## amorphous Si2N2O surface carrying 1.7 NH2, 3.4 OH and 3.4 NH per nm², with 5.1 HF per nm² adsorbed, 1.18 nm² cell
r2SCAN+rVV10 results
remark: a rebuilt layer, which a real surface needn't reach; one patch of a glass that a learned potential made; the starting surface has a lower form
mean Bader charge (added H bonded to 1 N): 0.41 e
mean H-N bond length (added H bonded to 1 N): 1.015 Å

## rearranged form of fluorinated α-Al2O3(1-102), with terminal F and bridging F, after adsorbing 1.6 HF per nm², 1.22 nm² cell
r2SCAN+rVV10 results
remark: a rebuilt layer, which a real surface needn't reach
mean Bader charge (added H bonded to 1 O): 0.62 e
mean H-O bond length (added H bonded to 1 O): 0.963 Å

## Ge(100)-(2×1), with one H on each dimer atom, after replacing 0.8 H per nm² by Cl, 1.28 nm² cell
r2SCAN+rVV10 results
mean Bader charge (added Cl bonded to 1 Ge): -0.57 e
mean Cl-Ge bond length (added Cl bonded to 1 Ge): 2.191 Å

## fluorinated anatase TiO2 (001) surface (4.7 terminal F/nm²) with 6.2 HF/nm² adsorbed, 1.28 nm² cell
r2SCAN+rVV10 results
remark: a rebuilt layer, which a real surface needn't reach
mean Bader charge (added H bonded to 1 O): 0.66 e
mean H-O bond length (added H bonded to 1 O): 0.991 Å

## β-phase Si3N4(10-10) with 4.5 NH2 and 4.5 NH per nm² and 4.5 HF per nm² adsorbed on it, 1.32 nm² cell
r2SCAN+rVV10 results
mean Bader charge (added H bonded to 1 N): 0.41 e
mean H-N bond length (added H bonded to 1 N): 1.021 Å

## ruthenium (0001) surface, bare before adsorption, with 5.3 × 10¹⁴ I atoms/cm² adsorbed, 0.76 nm² cell
r2SCAN+rVV10 results
mean Bader charge (added I bonded to 3 Ru, in an fcc hollow): -0.23 e
mean I-Ru bond length (added I bonded to 3 Ru, in an fcc hollow): 2.740 Å

## H-passivated 4H-SiC(000-1), one H per surface C, after H→Cl exchange of 1.0 atoms per nm², 0.98 nm² cell
r2SCAN+rVV10 results
remark: on the hexagonally stacked one of this polytype's two terraces
mean Bader charge (added Cl bonded to 1 C): -0.34 e
mean Cl-C bond length (added Cl bonded to 1 C): 1.838 Å

## initially bare tetragonal SrTiO3(001), TiO2-ended, after replacing 2.5 O per nm² by S, 1.21 nm² cell
r2SCAN+rVV10 results
remark: a rebuilt layer, which a real surface needn't reach
mean Bader charge (added S bonded to 1 Sr and 2 Ti): -1.18 e
mean S-Sr bond length (added S bonded to 1 Sr and 2 Ti): 2.869 Å
mean S-Ti bond length (added S bonded to 1 Sr and 2 Ti): 2.419 Å

## pristine CoSi2(111) slab with Si-Co-Si trilayer termination after S adsorption at 0.9 per nm², 1.10 nm² cell
r2SCAN+rVV10 results
mean Bader charge (added S bonded to 1 Co and 1 Si): -0.97 e
mean S-Co bond length (added S bonded to 1 Co and 1 Si): 2.265 Å
mean S-Si bond length (added S bonded to 1 Co and 1 Si): 2.098 Å

## initially clean amorphous HfO2 after adsorption of 5.0 HBr/nm², 1.20 nm² cell
r2SCAN+rVV10 results
remark: a rebuilt layer, which a real surface needn't reach; one patch of a glass that a learned potential made
mean Bader charge (added Br bonded to 2 Hf): -0.65 e
mean Br-Hf bond length (added Br bonded to 2 Hf): 2.788 Å

## initially bare Rh(100), after adsorbing 13.9 H per nm², 1.15 nm² cell
r2SCAN+rVV10 results
remark: its electronic state is in doubt; r2SCAN+rVV10's magnetism here may be an artefact
mean Bader charge (added H bonded to 2 Rh): -0.14 e
mean H-Rh bond length (added H bonded to 2 Rh): 1.747 Å

## initially bare Si(100), with buckled dimers (p(2×2)), after adsorbing 13.5 S per nm², 1.18 nm² cell
r2SCAN+rVV10 results
remark: a rebuilt layer, which a real surface needn't reach
mean Bader charge (added S bonded to 2 Si): -1.33 e
mean S-Si bond length (added S bonded to 2 Si): 2.156 Å